Calculated properties

We ran a mean-field microkinetic model on r²SCAN+rVV10//rev-vdW-DF2 (worse than guessing on published processes) on thermal ALD of MoSi2 on Si-terminated tetragonal MoSi2(112) from MoBr4, then SiH4 (doses: 10 Pa for 2 s then 100 Pa for 10 s, with 5 s purges) (remark: this model missed its lab check; growth from the precursor alone may be false; some by-products' volatility is assumed; saturation is unsure, as dense layers rebuild the surface; self-limited growth; the amount may depend on the film's assumed reach; the outcome rests on a by-product's vapour pressure, which is very unsure) and found that its net Mo atom uptake per ALD cycle at 400 °C is 8.1 atoms/nm² and its net Si atom uptake per ALD cycle at 400 °C is 16 atoms/nm².

When thermal ALD growth of Mo on the Mo(321) surface by alternating pulses of CpMo(η3-allyl)(CO)2 and O3 (doses: 10 Pa for 2 s then 100 Pa for 10 s, with 5 s purges) is calculated with a mean-field microkinetic model on RPBE//rev-vdW-DF2 (worse than guessing on published processes) (remark: this model missed its lab check; every site acts as a step edge in the model; the precursor already loosens a ligand as it lands; the model has no sink for the precursor's carbon, so any that stays limits growth; saturation is unsure, as dense layers rebuild the surface; no growth of Mo, with solid Mo4O11 favoured; that may be false, as this functional puts deposition too far uphill; not yet steady), the net Mo atom uptake per ALD cycle at 100 °C is 0.00 atoms/nm².

We ran a mean-field microkinetic model on r²SCAN+rVV10//rev-vdW-DF2 (worse than guessing on published processes) on thermal ALD of Mo3Si on Si-terminated Mo3Si(110) using MoF5 and then SiH3CH3 (doses: 10 Pa for 2 s then 100 Pa for 10 s, with 5 s purges) (remark: this model missed its lab check; growth from the precursor alone may be false; saturation is unsure, as dense layers rebuild the surface; no growth of Mo3Si, with solid C favoured; that may be false, as this functional puts deposition too far uphill; not yet steady) and found that its net Mo atom uptake per ALD cycle at 100 °C is 0.058 atoms/nm² and its net Si atom uptake per ALD cycle at 100 °C is 0.00 atoms/nm².